Computed values

With r2SCAN-D4/SMD//B3LYP-D4 with 12 explicit outer waters, we obtain for the ligand substitution reaction [In(H2O)6]³⁺ + C2H6O2 → [In(C2H6O2)(H2O)5]³⁺ + H2O in water (ligand, in any protonation state: ethylene glycol) (remark: the same calculation in ωB97M-V/SMD missed its lab check; the method's mean absolute error on like measurements is 1.9 log units; a species may have a lower form) a log10 of the binding constant at 25 °C of -1.1.